compound  space group  system  functional  remark  result
Sc2In3GaN6  C2/m  -  DFT-r2SCAN  -  conduction-band effective mass 0.12 mₑ
GeSi2  I41/amd  -  DFT-HSE06  -  atomic volume 20.9 Å³/atom
SrAg5Se4  Immm  -  PET-OMat-S (machine-learned potential)  -  atomic volume 24.7 Å³/atom
Hf5Co2Sb  Fmmm  neutral antisite Hf on the Co sublattice, 32-site supercell  DFT-r2SCAN  -  average DOS within approximately ±0.4 eV of the Fermi level 0.882 states/eV per atom
Ba2Cu3BiO6 (101)  P4/mmm  film 3.7 angstroms in thickness  DFT-PBEsol  -  specific surface energy 0.81 J/m^2
InAlSe3  Cmc21  -  SCAN  doubtful: it includes the strain energy of another functional's geometry  heat of formation -0.80 eV atom⁻¹
B20 CoSi  -  Rh on the Si site, 1 out of 16  DFT-PBEsol  -  substitution energy E_sub 2.62 eV
K2CdSn  Cmcm  neutral Cd self-interstitial, 32-site supercell  DFT-r2SCAN  -  largest atomic shift in the host crystal 1.123 Å
FeCuBi2O6  R3  neutral Bi vacancy (site 2 of 2), 40-site supercell  DFT-r2SCAN  not the ground state  net spin magnetisation per cell 15 μ_B; max. atomic spin moment m_s 2.533 μ_B
HfSnSe2Te2 (100)  C2/m  film 12.4 angstroms in thickness  DFT-PBEsol  -  E_vac − E_F 5.44 eV
Mn5Si3-type Nb5Si3  -  Bi on the Si site, 1 out of 12  MACE-MPA-0 (machine-learned potential)  -  substitution energy E_sub 2.68 eV
LaAu2Ge2  I4/mmm  neutral La vacancy, 25-site supercell  r2SCAN+SOC  -  average DOS within approximately ±0.4 eV of the Fermi level 0.327 states/eV per atom